Simulation summary

O/Mo(110) (2×1), θ = 0.5 ML, threefold-hollow adsorption, one impact of a neutral 25 eV Ar atom, incident along the normal, on a line that passes 0.97 Å from Mo 0.1 Å below the top and 1.70 Å from Mo at the top, slab at 0 K, depths below the host's highest atom, negative above it | r2SCAN molecular dynamics (remark: one trajectory, not a mean) | projectile nearest-neighbour distance after 38 fs: 1.77 angstrom | projectile nearest-neighbour distance after 53.2 fs: 2.22 angstrom | projectile nearest-neighbour distance after 65.1 fs: 2.48 angstrom | projectile nearest-neighbour distance after 76.2 fs: 2.91 angstrom | projectile nearest-neighbour distance after 97.8 fs: 3.45 angstrom | projectile nearest-neighbour distance after 108.6 fs: 3.82 angstrom
thermally activated ALD of MoSi2 on the silicon-terminated (10-11) plane of its hexagonal form, dosing MoBr4 and then SiH2I2, doses: 10 Pa for 2 s then 100 Pa for 10 s, with 5 s purges | a mean-field microkinetic model on rev-vdW-DF2 (worse than guessing on published processes) (remark: this model missed its lab check; growth from the precursor alone may be false; some by-products' volatility is assumed; saturation is unsure, as dense layers rebuild the surface; self-limited growth, off the film's composition; the amount may depend on the film's assumed reach) | net areal density of Mo atoms added per cycle at 300 °C: 3.8 atoms/nm² | net areal density of Si atoms added per cycle at 300 °C: 3.4 atoms/nm²
gaseous GeBr3, name: tribromogermyl radical | G0W0@ωB97X-D3(BJ)//ωB97X-D3(BJ) (remark: not checked against measurements) | binding energy of occupied level 1, counted from the highest, with levels of like energy grouped: 9.2 eV | binding energy of occupied level 2, counted from the highest, with levels of like energy grouped: 10.9 eV | binding energy of occupied level 3, counted from the highest, with levels of like energy grouped: 11.1 eV | binding energy of occupied level 4, counted from the highest, with levels of like energy grouped: 11.4 eV | binding energy of occupied level 5, counted from the highest, with levels of like energy grouped: 11.6 eV | binding energy of occupied level 6, counted from the highest, with levels of like energy grouped: 12.1 eV
4H-SiC:Bi (P63mc, 1.56% of C sites, [Bi] = 7.6×10²⁰ cm⁻³), neutral dopants repeated periodically, hexagonal (h) site with 4 Si neighbors, r2SCAN lattice constants of the undoped host, site symmetry 3m | r²SCAN (remark: not checked against measurements; another form is close in energy, and other methods may prefer it) | ⟨d_NN⟩ around Bi: 2.351 angstrom | min. NN distance of Bi: 2.349 angstrom | maximum Bi–ligand bond length: 2.355 angstrom | magnitude of the Bi off-centring from the lattice site: 0.01 angstrom | mean nearest-neighbour distance at the substitution site in the pristine host: 1.886 angstrom | average relative lattice constant change expected on relaxing the supercell: 0.633 %